crystal & space group & theory & volume [Å³/atom] \\
\hline
MgHgCdS3 & #156 & DFT (LDA) & 24 \\